DFT results

At the HSE06+D3(BJ) level, a nanosheet of P1 Se2 Ti2 (parallel bilayer, Se-on-P stacking) shows a mean density of states in a window of roughly ±0.2 eV centred on EF of 0.324 states/eV per atom. According to rVV10, a nanosheet of tantalum selenide TaSe2 (bilayer, parallel stacking, Se over Se) has a mean density of states in a window of roughly ±0.2 eV centred on EF of 0.594 states/eV per atom and a bilayer binding energy of 0.335 J m⁻². At the r2SCAN+D3(BJ) level, a nanosheet of Cl1 Er1 H1 shows a mean density of states in a window of roughly ±0.2 eV centred on EF of 2.083 states/eV per atom, a spin polarization around the Fermi energy of -97.15 % and a largest atomic spin magnetic moment of 2.789 Bohr magnetons. According to rev-vdW-DF2, a sheet of HfBiTe (two layers, turned 180°, Te over Bi) has a mean density of states in a window of roughly ±0.2 eV centred on EF of 0.468 states/eV per atom and a bilayer binding energy of 0.275 J m⁻². According to r2SCAN+rVV10, a nanosheet of Mn2 S1 Se2 has a mean density of states in a window of roughly ±0.2 eV centred on EF of 0.279 states/eV per atom, a spin polarization around the Fermi energy of 99.99 % and a largest atomic spin magnetic moment of 4.013 Bohr magnetons. According to DFT (PBEsol), a nanosheet of Mn1 Se1 Te1 (parallel bilayer, Se-on-Mn stacking) has a mean density of states in a window of roughly ±0.2 eV centred on EF of 0.523 states/eV per atom, a spin polarization around the Fermi energy of 25.96 % and a largest atomic spin magnetic moment of 3.063 Bohr magnetons. At the rVV10 level, a nanosheet of manganese gallium selenide Mn2Ga2Se5 (two monolayers stacked with a 180° twist, selenium above deeper-lying selenium) shows a mean density of states in a window of roughly ±0.2 eV centred on EF of 0.281 states/eV per atom, a largest atomic spin magnetic moment of 4.262 Bohr magnetons and a bilayer binding energy of 0.345 J m⁻². According to LDA (VWN), a sheet of TaS2 (two layers, parallel, S over a hollow) has a mean density of states in a window of roughly ±0.2 eV centred on EF of 0.786 states/eV per atom. At the r2SCAN+rVV10 level, a nanosheet of lead tin selenide PbSnSe2 (parallel bilayer, Pb-on-Sn stacking) shows a mean density of states in a window of roughly ±0.2 eV centred on EF of 0.283 states/eV per atom and a bilayer binding energy of 0.506 J m⁻². According to r2SCAN+D3(BJ), a sheet of Ni2AsSe2 (two layers, parallel, Se over Se) has a mean density of states in a window of roughly ±0.2 eV centred on EF of 0.471 states/eV per atom and a bilayer binding energy of 0.349 J m⁻². According to mBEEF, a nanosheet of lead zinc selenide PbZnSe2 (180°-twisted bilayer, Se-on-Se stacking) has a mean density of states in a window of roughly ±0.2 eV centred on EF of 0.381 states/eV per atom. At the r2SCAN+rVV10 level, a nanosheet of Ge1 Ni3 Te2 (bilayer, parallel stacking, Te over Te) shows a mean density of states in a window of roughly ±0.2 eV centred on EF of 0.528 states/eV per atom and a bilayer binding energy of 0.308 J m⁻². At the rVV10 level, a sheet of SnZnS2 (two layers, turned 180°, S over a hollow) shows a mean density of states in a window of roughly ±0.2 eV centred on EF of 0.381 states/eV per atom and a bilayer binding energy of 0.467 J m⁻². According to rMS-RPBEl, a nanosheet of nickel gallium telluride Ni3GaTe2 (180°-twisted bilayer, Te-on-Te stacking) has a mean density of states in a window of roughly ±0.2 eV centred on EF of 0.589 states/eV per atom. According to r2SCAN+D3(BJ), a nanosheet of As1 Co2 Te2 (double layer, interlayer rotation 180°, Te at the Co top site) has a mean density of states in a window of roughly ±0.2 eV centred on EF of 0.475 states/eV per atom and a bilayer binding energy of 0.447 J m⁻².